Computed values

| Compound | Symmetry | System | Theory | Result |
|---|---|---|---|---|
| Nb3Ti7Si6 | P-62m | Hf_Ti (15-fold site), 1/14 substitution | WC | electronic DOS in a window of about ±0.4 eV centered on the Fermi energy 0.802 states/eV per atom |
| CuCdGe(010) surface | Ima2 | film thickness 12.7 Å | PBE | electronic DOS in a window of about ±0.2 eV centered on the Fermi energy 0.417 states/eV per atom |
| SnSSe | P21/m | two-dimensional (2D) nanosheet, thickness 1 layer | HSE03 | computed E_g^dir 1.621 eV |
| SrLi4Se2I2 | P4/mmm | neutral V_Li, 36 atoms per supercell, pure elements as reference | PBEsol | defect formation enthalpy ΔH_f 2.83 eV |
| ordered Ta0.25Nb0.75Al3 | Pmmm | Ge_Al (site 6 of 6), with 8.33% germanium | r2SCAN | electronic DOS in a window of about ±0.4 eV centered on the Fermi energy 0.217 states/eV per atom |
| SrH2 | - | thin (001)-oriented layer, thickness ≈ 14 Å, Br substituted for the outermost H | HSE06 | computed E_g^dir 4.510 eV |
| SnAg2BaS4 | I222 | Sb_Sn, 1/4 substitution | PBEsol | substitution energy 1.46 eV |
| ordered Cd0.75Hg0.25Te0.25S0.75 | Cm | - | Stillinger-Weber (force field) | transverse elastic wave velocity in the polycrystal 2.260 km/s; Debye temperature Θ_D from the average sound velocity 249.9 K |